Calculated properties

Compound	Space group	System	Method	Remark	Result
V5P3	P63/mcm	neutral phosphorus antisite on the vanadium site (8-fold site), 32-atom cell	DFT-r2SCAN	-	density of states within about 0.4 eV of the Fermi level 0.806 states/eV per atom
CrMoV2	P4/mmm	neutral vanadium antisite on the molybdenum site, 32-atom cell	N12	-	density of states within about 0.4 eV of the Fermi level 1.026 states/eV per atom
TaVC2	P3	-	r²SCAN+SOC	-	density of states within about 0.4 eV of the Fermi level 0.445 states/eV per atom
Ga3Cu4AgY2	C222	silicon-on-gallium substitution (4-fold site), 1 in 9	DFT-PBEsol	-	density of states within about 0.4 eV of the Fermi level 0.527 states/eV per atom
Mo5Ge3	C2/c	lead-on-molybdenum substitution (6-fold site), 1 in 20	DFT-HSE06	-	density of states within about 0.4 eV of the Fermi level 0.491 states/eV per atom
In2Cu2NiRhZr2	P-4m2	neutral nickel antisite on the copper site (site 1 of 2), 32-atom cell	HSE12s	-	density of states within about 0.4 eV of the Fermi level 0.455 states/eV per atom
V3P	Pm-3n	selenium-on-phosphorus substitution, 1 in 8	DFT-r2SCAN	-	density of states within about 0.4 eV of the Fermi level 0.614 states/eV per atom
Ga2RhSr6	P31m	neutral vacant strontium site (11-fold site), 27-atom cell	BEEF-vdW	-	density of states within about 0.4 eV of the Fermi level 0.736 states/eV per atom
V2MgO4	I41/amd	aluminum-on-magnesium substitution, 1 in 4	DFT-r2SCAN	not the ground state	density of states within about 0.4 eV of the Fermi level 0.388 states/eV per atom; spin polarisation near the Fermi level 99.88 %; net spin moment of the cell 17 μB; largest spin moment on one atom 1.736 μB
Cr8V	I4/mmm	-	DFT-r2SCAN	-	density of states within about 0.4 eV of the Fermi level 0.575 states/eV per atom
WGe2	I4/mmm	-	DFT-HSE06	-	density of states within about 0.4 eV of the Fermi level 0.149 states/eV per atom
Cu4Yb3Si4	C2/m	neutral vacant ytterbium site (12-fold site), 33-atom cell	DFT-r2SCAN	doubtful: the average over energy may be far from the value at the Fermi level itself, and can even change the other way	density of states within about 0.4 eV of the Fermi level 2.881 states/eV per atom
AlPt5Si	P4/mmm	-	DFT-PBEsol	-	density of states within about 0.4 eV of the Fermi level 0.446 states/eV per atom
ordered Zr3Ga0.5Al0.5	P-6m2	neutral vacant zirconium site (site 1 of 2), 24-atom cell	DFT-PBEsol	-	density of states within about 0.4 eV of the Fermi level 0.955 states/eV per atom
Al3PtNb2	P63/mmc	-	DFT-r2SCAN	-	density of states within about 0.4 eV of the Fermi level 0.391 states/eV per atom
YCr4Cu3O12	Im-3	neutral Y-on-Cu antisite, 40-atom cell	DFT-PBEsol	-	density of states within about 0.4 eV of the Fermi level 0.383 states/eV per atom; spin polarisation near the Fermi level 83.31 %; net spin moment of the cell 14 μB; largest spin moment on one atom 1.805 μB
Y4ZrN5	I4/m	-	vdW-DF-cx	-	density of states within about 0.4 eV of the Fermi level 0.148 states/eV per atom
AlTa2Zr3C2	P3m1	-	DFT-r2SCAN	-	density of states within about 0.4 eV of the Fermi level 0.594 states/eV per atom
bcc V	-	-	PBEsol+SOC	-	density of states within about 0.4 eV of the Fermi level 1.684 states/eV per atom
CdTi2C	P63/mmc	neutral oxygen at an interstitial site, 32-atom cell	DFT-r2SCAN	-	density of states within about 0.4 eV of the Fermi level 0.553 states/eV per atom
GaRhIrTi	I-4m2	-	DFT-HSE06	-	density of states within about 0.4 eV of the Fermi level 0.207 states/eV per atom
ordered Sn0.5Ge0.5	Cm	silicon-on-germanium substitution (site 4 of 4), 1 in 16	DFT-r2SCAN	-	density of states within about 0.4 eV of the Fermi level 0.106 states/eV per atom
Mo5V5Nb2	C2/m	-	r²SCAN+SOC	-	density of states within about 0.4 eV of the Fermi level 0.890 states/eV per atom
Pd9NbTi2	P4/mmm	-	r²SCAN+SOC	-	density of states within about 0.4 eV of the Fermi level 1.127 states/eV per atom
Ga2ZnAuSr	I-4m2	-	BEEF-vdW	-	density of states within about 0.4 eV of the Fermi level 0.434 states/eV per atom
Ir11PdTa4	Ama2	far pair	AM05	-	density of states within about 0.4 eV of the Fermi level 0.412 states/eV per atom
Ru3Ni2Co2	Cm	-	DFT-r2SCAN	-	density of states within about 0.4 eV of the Fermi level 1.129 states/eV per atom; spin polarisation near the Fermi level -25.52 %; largest spin moment on one atom 2.045 μB
Cr2W	Fd-3m	-	DFT-r2SCAN	-	density of states within about 0.4 eV of the Fermi level 1.201 states/eV per atom
WCo2Si2	Fmmm	-	WC	-	density of states within about 0.4 eV of the Fermi level 0.757 states/eV per atom
OsThSi3	I4mm	neutral vacant silicon site (5-fold site), 25-atom cell	DFT-r2SCAN	-	density of states within about 0.4 eV of the Fermi level 0.310 states/eV per atom
cubic Ti2MgO4	-	manganese-on-titanium substitution, 25% Mn	DFT-r2SCAN	-	density of states within about 0.4 eV of the Fermi level 0.250 states/eV per atom; spin polarisation near the Fermi level 76.98 %; net spin moment of the cell 6.996 μB; largest spin moment on one atom 4.297 μB
InTi2N	R3m	-	BEEF-vdW	-	density of states within about 0.4 eV of the Fermi level 0.544 states/eV per atom